DFT results

| formula | symmetry | functional | result | observed |
|---|---|---|---|---|
| Eu2Ir3Pt | R-3m | DFT-PBEsol | length of lattice vector a 5.343 angstrom; c-axis lattice parameter 13.18 angstrom; theoretical density 16.45 g/cm^3; nearest-neighbor distance averaged over all atoms 2.827 angstrom; average distance from Eu to its 16 nearest neighbors 3.175 angstrom | - |
| MoP | P6₃/mmc | DFT (r2SCAN) | length of lattice vector a 3.229 angstrom; c-axis lattice parameter 6.399 angstrom; theoretical density 7.295 g/cm^3; nearest-neighbor distance averaged over all atoms 2.457 angstrom; average distance from Mo to its 6 nearest neighbors 2.457 angstrom | MoP (P-6m2): density 7.34 g/cm³ |